DFT results

crystal, symmetry, method, permittivity at 633 nm (ε1), permittivity at 633 nm (ε2)
ordered ScIn0.2Al0.8, P4/mmm, r2SCAN meta-GGA, -2.9, 28
Ti3GaC, P4/mbm, r2SCAN meta-GGA, 12, 21
Sc2IrSi3, Cm, r2SCAN meta-GGA, -0.46, 25
PdPt3In, Pnma, r2SCAN meta-GGA, -7.0, 23
SrMgPt2Sn, I-4m2, r2SCAN meta-GGA, -8.2, 10
Mg8IrCu2, C2/m, r2SCAN meta-GGA, -11, 16
W2CoRh, P4/mmm, r2SCAN meta-GGA, 2.0, 36
YRhGa6, P4/mmm, r2SCAN meta-GGA, -0.88, 25
Cu2AgAl, Pmmn, r2SCAN meta-GGA, -15, 5.3
SrLa2Rh, P63/mmc, r2SCAN meta-GGA, -2.5, 11
CaAu2Al2, I4/mmm, r2SCAN meta-GGA, -14, 12
Ag3InGa2, Pmmn, r2SCAN meta-GGA, -18, 25
V3NiIr2, Cmmm, r2SCAN meta-GGA, 5.2, 41
Y6P5F, C2/m, r2SCAN meta-GGA, 7.6, 3.0
TaNi2Cu, I4/mmm, r2SCAN meta-GGA, 15, 32
Ca3ZnIn3Ge2, P-62m, r2SCAN meta-GGA, 0.32, 34
Ba3Rh4Ge16, I4/mmm, r2SCAN meta-GGA, 1.7, 23
ScZr2AuN, P4/mmm, r2SCAN meta-GGA, 9.1, 21
SrIrAl3, Imma, r2SCAN meta-GGA, 8.0, 20
Nb5Si2Sb, I4/mcm, r2SCAN meta-GGA, 1.3, 18
MoNi3P2, Pmc2_1, r2SCAN meta-GGA, 6.0, 21
Ca3ScIn4, P4/mmm, r2SCAN meta-GGA, -5.7, 18
MgSi, Pnma, r2SCAN meta-GGA, 14, 23
Mg4PdAg, P4/mmm, r2SCAN meta-GGA, -9.6, 20